First-principles data

InGeCrF₆ (P3, #143) (-1.5% [112̄0] uniaxial strain) was studied in r²SCAN+rVV10 (remark: doubtful), where its lowest optical phonon at the zone centre (negative if imaginary) equals 51.48 cm⁻¹.